DFT results

Mg2Co3In (space group Cmmm), on the lattice of Mg2Rh3In; BEEF-vdW; net magnetic moment μ 0.5 μ_B/atom
Cu2O (space group Pn-3m), -1.5% biaxial strain in the (111) plane; LDA (VWN); computed smallest direct gap 0.513 eV; vs expt.: unstrained Cu2O (cuprite, Pn-3m): band gap 2.0 eV
Cs2SI4Br2 (space group No. 139); r2SCAN; cell volume per atom 40 A^3/atom
K2PdF3Br (space group Amm2); r2SCAN; E_form -2.1 eV/atom